Computed values

SOGGA11 run on hexagonal CGa2Ti6 (P-62m), neutral interstitial H atom, 27-atom cell finished: near-Fermi-level density of states (DOS, window half-width ≈ 0.4 eV) = 0.802 states/eV per atom
DFT-HSE06 run on cubic HfInRhRu (F-43m) finished: near-Fermi-level density of states (DOS, window half-width ≈ 0.4 eV) = 0.113 states/eV per atom
AM05 run on trigonal AlGa2Ni3 (P-3m1), Zn on the Ga site, 1 in 12 finished: near-Fermi-level density of states (DOS, window half-width ≈ 0.4 eV) = 0.472 states/eV per atom
DFT-HSE06 run on orthorhombic CdIr8Mg5Si2 (Amm2) finished: near-Fermi-level density of states (DOS, window half-width ≈ 0.4 eV) = 0.234 states/eV per atom, alloy formation enthalpy from the I4/mmm parent compounds Ir4Cd3Si and Ir4Mg3Si = -11.31 meV per atom
DFT-r2SCAN run on cubic Cr6InSi (Pm-3), neutral missing Si atom, 32-atom cell finished: near-Fermi-level density of states (DOS, window half-width ≈ 0.4 eV) = 0.722 states/eV per atom
MS0 run on monoclinic N5V2W3 (Cm) finished: near-Fermi-level density of states (DOS, window half-width ≈ 0.4 eV) = 0.501 states/eV per atom
AM05 run on orthorhombic CoO4PdZn (Imma), Cd on the Zn site, 1 in 4 finished: near-Fermi-level density of states (DOS, window half-width ≈ 0.4 eV) = 0.447 states/eV per atom, cell spin magnetic moment = 0.000 Bohr magnetons, maximum site-projected spin moment = 0.000 Bohr magnetons
BEEF-vdW run on L12 AuCu3 (Pm-3m), Ni on the Cu site, 1 in 24 finished: near-Fermi-level density of states (DOS, window half-width ≈ 0.4 eV) = 0.324 states/eV per atom